harmonic transition-state theory on rev-vdW-DF2 run on elementary step MoOCl* → MoCl* + O* on O-covered Mo(110) with 10.7 preadsorbed O atoms per nm², 1.12 nm² cell (remark: this method missed its lab check on clean surfaces' barriers; the layer rearranges into a higher form than its reference, and a lower one may exist; the layer has a lower arrangement that the search missed; the barrier may be too high, as the path starts above the reactants' lowest state; the saddle has no imaginary mode on a rigid slab; may be too fast, as any rise to the separated fragments isn't counted) finished: log10 of the rate constant of the forward reaction in s⁻¹ at 200 °C = 1.0, log10 of the rate constant of the forward reaction in s⁻¹ at 300 °C = 3.2, log10 of the rate constant of the forward reaction in s⁻¹ at 400 °C = 4.7
PBEsol + Landauer transport run on 70° asymmetric grain boundary (10 6̄ 4̄ 1)/(8 6̄ 2̄ 9̄) containing O solute atoms in close-packed hexagonal Ru, lowest arrangement found, 1.99 solute atoms per nm² (remark: the same calculation in r2SCAN missed its lab check on pure metals' clean boundaries; the solute changed the boundary's structure) finished: excess specific resistance relative to the clean boundary = 0.027 fΩ m², AR = 0.790 fΩ m², mean electron reflectance with the (10 6̄ 4̄ 1) grain as the incident side = 52.5 %, mean electron reflectance with the (8 6̄ 2̄ 9̄) grain as the incident side = 58.2 %, area-normalised Landauer conductance, G/A = 0.7009 ×10¹⁵ S/m²
HSE06 on r²SCAN geometries run on amorphous In-Zn oxide (In:Zn = 1:1), In atom (bonded to 5 O; 3.10 Å from the defect) at interstitial H (charge +1; as a hydroxyl; nearest metals Zn at 2.5 Å, Zn at 2.5 Å, In at 2.8 Å, In at 2.9 Å and In at 3.1 Å) (remark: such values missed their lab check, which had only other elements; a learned potential made the glass) finished: ¹¹⁵In NQCC (C_Q) = 255 MHz
scalar-relativistic LDA run on an isolated pair of neutral Ne and Re atoms, lowest electronic state found, spin-unrestricted (remark: unlike r2SCAN's) finished: net unpaired electron count at an internuclear distance of 0.6 Å = 1, net unpaired electron count at an internuclear distance of 1.2 Å = 1
ωB97M-V//PBE0-D3(BJ) run on gas-phase reaction BCl2(NMe2) → BHCl2 + MeN=CH2 (remark: not checked against measurements) finished: reaction enthalpy at 298 K = 230.9 kJ mol⁻¹, reaction Gibbs free energy at 298 K and 1 bar = 179 kJ mol⁻¹, reaction Gibbs free energy at 500 K and 1 bar = 143 kJ mol⁻¹, reaction Gibbs free energy at 700 K and 1 bar = 108 kJ mol⁻¹
rev-vdW-DF2//r²SCAN+rVV10 run on amorphous SiO₂ with 4.1×10¹⁴ OH/cm², reaction O-H* + Hf(OtBu)4 → O-Hf(OtBu)3* + tBuOH (Hf(OtBu)4 = tetrakis(tert-butoxo)hafnium) at a full inhibitor layer of trimethoxy(propyl)silane (bound by Si(nPr)(OMe)3 + H* → SiC5H13O2* + CH4O; 2.8 per nm²), less one molecule per cell,, 1.45 nm² cell (remark: not checked against measurements; one patch of a glass that a learned potential made; the slab has a lower form) finished: ΔE_TS (vs. separated reactants) = 1.03 eV, reaction energy with the products still adsorbed, referenced to the separated reactants = 0.81 eV, reaction energy to the fully separated products, referenced to the separated reactants = 0.80 eV
PBEsol run on cubic tantalum nitride in Fm3̄m, cubic, O randomly substituted for N, 2.9 per 100 lattice sites, or 6% of the N sites (remark: the perfect host distorts too) finished: volumetric mass density = 15.3 g/cm^3, volume dilatation referred to a perfect lattice of as many sites (uncertain by no less than 0.5 percentage points) = 0.6 %
r²SCAN+rVV10 run on single Ni atom on freestanding monolayer 1H-MoS₂ with a top-and-bottom S pair both substituted by O, at the transition state for passing through finished: out-of-plane distance from the centre plane of the sheet = 0.25 Å, net Bader charge of Ni = 0.28 e, Hirshfeld magnetic moment of Ni = 0.69 μ_B, N↑ − N↓ = 2 μ_B, nearest-neighbor Ni–S distance = 2.14 Å, nearest-neighbor Ni–Mo distance = 2.30 Å
r2SCAN run on low-density amorphous InGaZnO₄ (5.24 g/cm³), In atom (with a share of the trapped electrons; neighbours O at 2.09, 2.18, 2.19 and 2.19 Å; nearest metal In at 2.86 Å; 2.59 Å from the defect) at interstitial H (charge -1; as a hydroxyl; nearest metals In at 2.6 Å, Zn at 2.6 Å, Ga at 3.0 Å, Ga at 3.0 Å and Ga at 3.1 Å) (remark: a learned potential made the glass; metals trap two of the electrons, and in HSE06 such forms are almost never as stable as charge +1) finished: Δn_s in the atomic sphere relative to the same atom without the defect = 0.05
LAK on r²SCAN geometries run on amorphous Ga-Zn-O with Ga:Zn = 1:1, O atom (bonded to 3 Ga; 2.60 Å from the defect) at interstitial H (charge -1; as H on metal; nearest metals Zn at 1.7 Å, Zn at 1.8 Å, Ga at 2.5 Å, Zn at 3.1 Å and Ga at 3.3 Å) (remark: such values missed their lab check; a learned potential made the glass; usually not the lowest form at this charge) finished: ¹⁷O QCC (C_Q) = 5.74 MHz
optB86b-vdW on r²SCAN geometries run on hexagonal niobium nitride in P6̄m2, hexagonal, tungsten substituting for niobium (remark: not checked against measurements) finished: W impurity formation energy, referenced to bulk W and bulk Nb = 1.40 eV
r²SCAN-D4//ωB97X-D3(BJ) run on gas-phase dissociative electron attachment e⁻ + BH2(OEt) → BH2 + OEt⁻ (remark: not checked against measurements) finished: thermodynamic threshold (T = 0 K) = 4.16 eV